Simulation summary

TaNbAs2Se2 (space group C2/c) | r²SCAN | mean distance from Ta to its 9 nearest neighbours: 2.745 Å | mean distance from Nb to its 9 nearest neighbours: 2.753 Å